Simulation summary

Task: estimate the PBEsol result for the band of the antisymmetric deformation of CH3 bonded to N (12 modes per cell) at the reacting site after the step O-H* + HfCp(NMe2)3 → O-Hf(NMe2)3* + CpH on α-cristobalite SiO2(101) with 4.9 single silanols per nm² (1.6 nm² cell) (remark: not checked against measurements; the product may have lower forms; rough, from few k-points).
Answer: integrated IR absorption intensity per cell, summed over both in-plane polarisations 95 km/mol